DFT results

## CdZnH2F2 (Cmmm)
r2SCAN+rVV10 results
theoretical minimum direct band gap: 1.803 eV